Simulation summary

compound & case & method & remark & result \\
\hline
amorphous InGaZnO4 & O atom (bonded to 2 In and 1 Ga; to 1 In and 2 Ga without the defect; 3.20 Å from the defect) at an O vacancy (charge 0; the missing O was bonded to 1 In, 1 Ga and 2 Zn; nearest metals Zn at 1.5 Å, Ga at 2.0 Å, Zn at 2.3 Å, In at 2.9 Å and Ga at 3.3 Å) & r2SCAN & such values missed their lab check; a learned potential made the glass & ¹⁷O C_Q 5.34 MHz; EFG asymmetry parameter η 0.36 \\
In-Ga-Zn oxide (amorphous, 1:1:2 metal atomic ratio) & O atom (bonded to 1 In, 1 Ga and 2 Zn; 3.02 Å from the defect) at an O vacancy holding one H (charge -1; as H on metal; the missing O was bonded to 1 In, 1 Ga and 2 Zn; nearest metals Zn at 1.9 Å, Zn at 1.9 Å, In at 2.5 Å, Ga at 2.9 Å and In at 3.4 Å) & r2SCAN & such values missed their lab check; a learned potential made the glass; it may ionize in a larger cell; metals trap two of the electrons, and in HSE06 such forms are almost never as stable as charge +1; includes a lasting rearrangement of the glass & ¹⁷O C_Q 3.44 MHz; EFG asymmetry parameter η 0.42 \\
In-Ga-Zn oxide (amorphous, 3:1:1 metal atomic ratio) & O atom (bonded to 3 In; to 4 In without the defect; 3.22 Å from the defect) at an O vacancy (charge 0; the missing O was bonded to 3 In and 1 Ga; nearest metals Ga at 1.6 Å, In at 1.8 Å, In at 2.4 Å, In at 2.7 Å and In at 3.4 Å) & LAK on r²SCAN geometries & such values missed their lab check; a learned potential made the glass & ¹⁷O C_Q 3.92 MHz \\
amorphous In-Zn mixed oxide with a molar In-to-Zn ratio of 1:2 & O atom (bonded to 1 In and 3 Zn at 1.98 to 2.24 Å), defect-free quenched configuration #2 & r2SCAN & such values missed their lab check; a learned potential made the glass & ¹⁷O C_Q 1.30 MHz; EFG asymmetry parameter η 0.57 \\
In-Ga-Zn oxide (amorphous, 2:1:2 metal atomic ratio) & O atom (neighbours Zn at 1.92 Å (which has 4 O), Zn at 1.94 Å (4 O), In at 2.01 Å (4 O); 3.12 Å from the defect) at an O vacancy (charge +2; the missing O was bonded to 3 In; nearest metals In at 2.5 Å, In at 2.5 Å, In at 2.5 Å, In at 3.3 Å and Zn at 3.4 Å) & r2SCAN & such values missed their lab check; a learned potential made the glass; includes a lasting rearrangement of the glass & ¹⁷O C_Q 6.09 MHz; EFG asymmetry parameter η 0.60 \\
In-Ga-Zn oxide (amorphous, 5:1:6 metal atomic ratio) & O atom (bonded to 3 In and 1 Ga; 3.86 Å from the defect) at an O vacancy (charge +2; the missing O was bonded to 2 In and 2 Zn; nearest metals In at 2.5 Å, Zn at 2.6 Å, Zn at 2.6 Å, Zn at 2.6 Å and In at 2.7 Å) & HSE06 on r²SCAN geometries & such values missed their lab check; a learned potential made the glass; the sign means little, as η is near 1 & ¹⁷O C_Q -2.07 MHz \\
In-Ga-Zn oxide (amorphous, 3:1:2 metal atomic ratio) & O atom (bonded to 1 In and 3 Zn; 2.68 Å from the defect) at an O vacancy (charge 0; the missing O was bonded to 1 In, 1 Ga and 2 Zn; nearest metals Ga at 1.7 Å, In at 1.9 Å, Zn at 2.4 Å, Zn at 2.9 Å and Zn at 2.9 Å) & HSE06 on r²SCAN geometries & such values missed their lab check; a learned potential made the glass; includes a lasting rearrangement of the glass & ¹⁷O C_Q -1.28 MHz \\
In-Ga-Zn oxide (amorphous, 3:2:1 metal atomic ratio) & O atom (bonded to 3 In at 2.02 to 2.26 Å), defect-free quenched configuration #2 & r2SCAN & such values missed their lab check; a learned potential made the glass & ¹⁷O C_Q 4.23 MHz; EFG asymmetry parameter η 0.85 \\
amorphous In-Ga-Zn oxide (In:Ga:Zn = 1:1:4) & O atom (bonded to 1 Ga and 2 Zn; 2.96 Å from the defect) at an O vacancy (charge +2; the missing O was bonded to 1 In and 3 Zn; nearest metals Zn at 2.4 Å, Zn at 2.4 Å, Zn at 2.4 Å, In at 2.6 Å and Zn at 3.1 Å) & r2SCAN & such values missed their lab check; a learned potential made the glass; includes a lasting rearrangement of the glass & ¹⁷O C_Q 3.50 MHz; EFG asymmetry parameter η 0.49 \\
amorphous In-Ga-Zn oxide (In:Ga:Zn = 2:1:1) & O atom (bonded to 3 In and 1 Ga; 3.84 Å from the defect) at interstitial H (charge -1; as H on metal; nearest metals Ga at 1.6 Å, In at 2.1 Å, Ga at 2.9 Å, Ga at 3.3 Å and Ga at 3.7 Å) & LAK on r²SCAN geometries & such values missed their lab check; a learned potential made the glass; usually not the lowest form at this charge; includes a lasting rearrangement of the glass & ¹⁷O C_Q 2.56 MHz \\
amorphous In-Zn mixed oxide with a molar In-to-Zn ratio of 2:1 & O atom (bonded to 4 In; to 3 In without the defect; 2.63 Å from the defect) at an O vacancy holding two H (charge 0; as two H on metals; the missing O was bonded to 4 In; nearest metals In at 2.1 Å, In at 2.2 Å, In at 2.7 Å, In at 3.0 Å and In at 3.5 Å) & r2SCAN & such values missed their lab check; a learned potential made the glass; the structure isn't a minimum in HSE06 & ¹⁷O C_Q 1.39 MHz; EFG asymmetry parameter η 0.49 \\
In-Ga-Zn oxide (amorphous, 1:3:6 metal atomic ratio) & O atom (bonded to 1 Ga and 3 Zn; 2.61 Å from the defect) at an O vacancy holding one H (charge -1; as H on metal; the missing O was bonded to 2 Ga and 1 Zn; nearest metals Ga at 1.8 Å, Zn at 2.0 Å, Ga at 2.4 Å, Zn at 2.5 Å and Zn at 3.1 Å) & LAK on r²SCAN geometries & such values missed their lab check; a learned potential made the glass; it may ionize in a larger cell; metals trap two of the electrons, and in HSE06 such forms are almost never as stable as charge +1 & ¹⁷O C_Q 1.77 MHz \\
amorphous In-Zn mixed oxide with a molar In-to-Zn ratio of 1:1 & O atom (bonded to 3 In; to 2 In and 1 Zn without the defect; 1.68 Å from the defect) at an O vacancy (charge +2; the missing O was bonded to 4 In; nearest metals In at 2.1 Å, In at 2.3 Å, In at 2.3 Å, In at 2.6 Å and Zn at 3.0 Å) & HSE06 on r²SCAN geometries & such values missed their lab check; a learned potential made the glass & ¹⁷O C_Q -4.49 MHz \\
amorphous In-Zn oxide (In:Zn = 1:3) & O atom (bonded to 2 In and 2 Zn; 3.77 Å from the defect) at an O vacancy (charge +2; the missing O was bonded to 1 In and 3 Zn; nearest metals Zn at 1.9 Å, In at 2.6 Å, Zn at 2.7 Å, Zn at 2.7 Å and Zn at 3.1 Å) & r2SCAN & such values missed their lab check; a learned potential made the glass & ¹⁷O C_Q 2.25 MHz; EFG asymmetry parameter η 0.85 \\
amorphous Ga-Zn mixed oxide with a molar Ga-to-Zn ratio of 1:2 & O atom (bonded to 2 Ga and 1 Zn at 1.81 to 1.99 Å) (the higher in coupling of 2 such), defect-free quenched configuration #1 & LAK on r²SCAN geometries & such values missed their lab check; a learned potential made the glass & ¹⁷O C_Q 4.88 MHz \\
amorphous In-Ga mixed oxide with a molar In-to-Ga ratio of 1:2 & O atom (bonded to 3 Ga; 3.04 Å from the defect) at an O vacancy (charge +2; the missing O was bonded to 1 In and 2 Ga; nearest metals Ga at 1.7 Å, Ga at 1.9 Å, In at 2.2 Å, In at 3.2 Å and Ga at 3.5 Å) & HSE06 on r²SCAN geometries & such values missed their lab check; a learned potential made the glass & ¹⁷O C_Q 5.84 MHz \\
In-Ga-Zn oxide (amorphous, 5:1:3 metal atomic ratio) & O atom (bonded to 2 In, 1 Ga and 1 Zn; 3.74 Å from the defect) at an O vacancy holding one H (charge +1; as H on metal; the missing O was bonded to 3 In and 1 Zn; nearest metals Zn at 1.8 Å, In at 2.2 Å, In at 2.3 Å, In at 2.5 Å and In at 3.6 Å) & r2SCAN & such values missed their lab check; a learned potential made the glass & ¹⁷O C_Q -1.39 MHz; EFG asymmetry parameter η 0.85 \\
amorphous In2O3 & O atom (bonded to 3 In; to 4 In without the defect; 3.21 Å from the defect) at an O vacancy (charge +2; the missing O was bonded to 4 In; nearest metals In at 2.2 Å, In at 2.5 Å, In at 2.9 Å, In at 3.0 Å and In at 3.6 Å) & HSE06 on r²SCAN geometries & such values missed their lab check; a learned potential made the glass & ¹⁷O C_Q 3.82 MHz \\
amorphous In-Ga-Zn oxide (In:Ga:Zn = 4:2:3) & O atom (bonded to 1 In, 1 Ga and 2 Zn at 1.87 to 2.31 Å), defect-free, quenched sample 4 & LAK on r²SCAN geometries & such values missed their lab check; a learned potential made the glass & ¹⁷O C_Q 2.73 MHz \\
In-Ga-Zn oxide (amorphous, 2:2:1 metal atomic ratio) & O atom (bonded to 2 In and 1 Ga at 1.87 to 2.16 Å), defect-free quenched configuration #1 & r²SCAN with semicore states & such values missed their lab check; a learned potential made the glass & ¹⁷O C_Q 5.11 MHz \\
In-Ga-Zn oxide (amorphous, 4:1:1 metal atomic ratio) & O atom (bonded to 1 In, 1 Ga and 1 Zn at 1.84 to 2.15 Å), defect-free quenched configuration #4 & LAK on r²SCAN geometries & such values missed their lab check; a learned potential made the glass & ¹⁷O C_Q 5.91 MHz \\
In-Ga-Zn oxide (amorphous, 1:2:1 metal atomic ratio) & O atom (bonded to 2 In and 1 Ga at 1.93 to 2.04 Å), defect-free quenched configuration #3 & r2SCAN & such values missed their lab check; a learned potential made the glass; the sign means little, as η is near 1 & ¹⁷O C_Q 6.03 MHz; EFG asymmetry parameter η 0.91 \\
In-Ga-Zn oxide (amorphous, 10:1:1 metal atomic ratio) & O atom (bonded to 4 In; 3.81 Å from the defect) at an O vacancy holding one H (charge +1; as H on metal; the missing O was bonded to 4 In; nearest metals In at 2.1 Å, In at 2.2 Å, In at 2.3 Å, In at 2.6 Å and In at 3.5 Å) & r2SCAN & such values missed their lab check; a learned potential made the glass & ¹⁷O C_Q 2.95 MHz; EFG asymmetry parameter η 0.32 \\
amorphous Ga2O3 & O atom (bonded to 3 Ga; 2.60 Å from the defect) at an O vacancy holding one H (charge +1; as H on metal; the missing O was bonded to 3 Ga; nearest metals Ga at 1.7 Å, Ga at 2.0 Å, Ga at 2.0 Å, Ga at 2.9 Å and Ga at 3.1 Å) & r2SCAN & such values missed their lab check; a learned potential made the glass & ¹⁷O C_Q 5.92 MHz; EFG asymmetry parameter η 0.27 \\
amorphous Ga-Zn mixed oxide with a molar Ga-to-Zn ratio of 1:5 & O atom (bonded to 1 Ga and 3 Zn; 2.83 Å from the defect) at an O vacancy holding one H (charge +1; as H on metal; the missing O was bonded to 2 Ga and 1 Zn; nearest metals Ga at 1.7 Å, Zn at 1.8 Å, Ga at 3.0 Å, Zn at 3.5 Å and Zn at 3.5 Å) & LAK on r²SCAN geometries & such values missed their lab check; a learned potential made the glass; includes a lasting rearrangement of the glass & ¹⁷O C_Q 2.60 MHz \\
amorphous In-Ga mixed oxide with a molar In-to-Ga ratio of 2:1 & O atom (bonded to 2 In and 2 Ga; 3.80 Å from the defect) at interstitial H (charge -1; as a hydroxyl; nearest metals Ga at 2.3 Å, In at 2.6 Å, Ga at 2.7 Å, In at 3.0 Å and Ga at 3.5 Å) & HSE06 on r²SCAN geometries & such values missed their lab check; a learned potential made the glass; it may ionize in a larger cell; metals trap two of the electrons, and in HSE06 such forms are almost never as stable as charge +1; includes a lasting rearrangement of the glass & ¹⁷O C_Q -2.13 MHz \\
In-Ga-Zn oxide (amorphous, 1:3:2 metal atomic ratio) & O atom (bonded to 1 In and 2 Ga at 1.82 to 2.23 Å), defect-free quenched configuration #2 & LAK on r²SCAN geometries & such values missed their lab check; a learned potential made the glass & ¹⁷O C_Q 5.62 MHz \\